When Mo3O8 (P21/m) is calculated with r2SCAN+U, the modulus of rigidity (G) is 46 GPa and the elastic modulus (E) is 120 GPa.
When Ni9GeIr4Te25 (P3) is calculated with r2SCAN meta-GGA, the modulus of rigidity (G) is 16 GPa and the elastic modulus (E) is 41 GPa.
When NaCuTiO3 (C2/m, no. 12) is calculated with r2SCAN meta-GGA, the modulus of rigidity (G) is 16 GPa and the elastic modulus (E) is 45 GPa.
We ran r2SCAN+rVV10 on CaMgSeS (R3m, no. 160) and found that its modulus of rigidity (G) is 42 GPa and its elastic modulus (E) is 104 GPa.